DFT results

HfTi₂SiO₈ (space group Imm2), neutral vacancy on the titanium sublattice (site 2 of 2), 48-atom host supercell, chemical potentials taken from the elemental phases | PET-OMat-S (machine-learned potential) (remark: doubtful: the cell's symmetry or starting geometry may have kept it from a lower structure) | defect formation energy 13.23 eV
CrFCl₂ (space group Immm), bromine substitutional on chlorine, 1-in-16 replacement | MVS | net spin moment of the cell 0.000 μB | largest spin moment on one atom 2.923 μB